Simulation summary

[DFT (r2SCAN)] Cu4TlS3 (001) (P4/mmm), a different cut: specific surface energy = 0.39 J/m^2
[DFT (r2SCAN)] CaScGaO4 (R3m), (10-11) surface: specific surface energy = 0.83 J/m^2
[DFT (r2SCAN)] GaZnAgTe3 (301) (C222_1): specific surface energy = 0.33 J/m^2
[DFT (r2SCAN)] HgMg2Se3 (310) (Cmc2_1): specific surface energy = 0.37 J/m^2
[DFT (r2SCAN)] Pd2Lu7Te2 (011) (Imm2): specific surface energy = 0.82 J/m^2
[DFT (r2SCAN)] Tl3PdSr2 (001) (Cm): specific surface energy = 0.55 J/m^2
[DFT (r2SCAN)] Co7Mn (110) (Fm-3m): specific surface energy = 2.63 J/m^2
[DFT (r2SCAN)] Cu4ZrLi (311) (F-43m): specific surface energy = 1.61 J/m^2
[DFT (r2SCAN)] Zr8O2N3 (C2/m), (100) surface: specific surface energy = 1.83 J/m^2
[DFT (r2SCAN)] GaY4Ge3 (001) (Pmm2): specific surface energy = 0.99 J/m^2
[DFT (r2SCAN)] ZnNb8 (100) (I4/mmm): specific surface energy = 2.34 J/m^2
[DFT (r2SCAN)] Ca4CN4 (102) (Pnma): specific surface energy = 0.92 J/m^2
[r²SCAN+rVV10] CuLa (001) (Pnma): specific surface energy = 1.22 J/m^2
[DFT (r2SCAN)] Ca6GeO8 (100) (Fm-3m): specific surface energy = 0.68 J/m^2
[DFT (r2SCAN)] Al3Ag4 (110) (Immm): specific surface energy = 0.75 J/m^2
[r²SCAN+U+rVV10] V2GdO4 (021) (Fddd) (remark: may be polar): specific surface energy = 1.86 J/m^2
[DFT (r2SCAN)] MgAl(HPO4)(PO4)·2H2O (001) (P2_1): specific surface energy = 0.47 J/m^2
[r²SCAN+rVV10] SnAgNd (10-13) (P6_3mc): specific surface energy = 1.28 J/m^2
[r²SCAN+rVV10] SbXe8I7F56 (101) (I4): specific surface energy = 0.15 J/m^2
[DFT (r2SCAN)] GaCo2Fe8 (51-1) (C2/m): specific surface energy = 2.36 J/m^2
[r²SCAN+rVV10] ZnBiRbTe3 (001) (Cmcm): specific surface energy = 0.36 J/m^2
[DFT (r2SCAN)] Al15Ag16SbTe8Se24 (110) (P1): specific surface energy = 0.36 J/m^2
[DFT (r2SCAN)] Mg3InN (Pm-3m), (211) surface: specific surface energy = 1.08 J/m^2
[DFT (r2SCAN)] SnTh2N2 (103) (I4/mmm): specific surface energy = 0.74 J/m^2
[r²SCAN+rVV10] LuGa3N20O56 (001) (I-4): specific surface energy = 0.22 J/m^2
[r²SCAN+rVV10] ReLi2Br6 (10-17) (R-3): specific surface energy = 0.18 J/m^2
[DFT (r2SCAN)] ThFe3Al2 (P6/mmm), (10-10) surface: specific surface energy = 1.73 J/m^2
[RPBE] InZn2Sb5 (11-1) (Cm): specific surface energy = 0.01 J/m^2
[r²SCAN+rVV10] ZrBaTe3 (001) (Pnma): specific surface energy = 0.53 J/m^2
[DFT (r2SCAN)] Pd5InP (P4/mmm), (102) surface: specific surface energy = 1.54 J/m^2
[DFT (r2SCAN)] Zn2MoHf3 (021) (Cmmm): specific surface energy = 2.05 J/m^2
[DFT (r2SCAN)] Ga4Ni3Li (0001) (R-3m), non-spin-polarized: specific surface energy = 0.87 J/m^2